wurtzite ZnO [P63mc], Ag on Zn's site next to Si on Zn's site, charge +2, C1 symmetry, local vibrational mode: the 2nd highest of 4
functional: r2SCAN meta-GGA
remark: its lab check passed, but had no case like this
Δω_harm (²⁸Si→³⁰Si at defect Si): -12.0 cm-1
¹⁶O → ¹⁸O isotope shift of the harmonic frequency for an O atom 1.67 Å from the defect Si atom: -14.3 cm-1

cubic Y2O3 [Ia-3], interstitial O (O_i), charge +2, C1 symmetry, local vibrational mode: the highest of 2
functional: r2SCAN meta-GGA
remark: its lab check passed, but had no case like this
harmonic ¹⁶O → ¹⁸O isotope shift for the defect O atom: -26.4 cm-1